- CaBiO<sub>3</sub> [R3, no. 146], 10 GPa: WC theoretical smallest direct gap 2.328 eV